The (11-20) surface of MgInAlO4 [R3m] (6.6 Å film) was studied in DFT-PBEsol, where its IP equals 5.91 eV.

Within PW91, tetragonal PbBi (110) [P4/mmm, #123] (10.0 Å thick film) is found to have a computed energy gap of 0.00 eV.

$\mathrm{Nb_{i}}$ (q = 0) in orthorhombic ScPb$_{2}$NbO$_{6}$ [Amm2, #38] (30-atom simulation cell, with respect to the elemental phases) was studied in DFT-PBE (remark: doubtful: it includes the strain energy of another functional's geometry), where its defect formation energy equals 4.39 eV.

Within PET-OMAD-S (machine-learned potential), CaMgC2N4 [C2/m] is found to have a frequency of the lowest Γ-point optical mode (negative values denote imaginary frequencies) of 168.1 cm-1.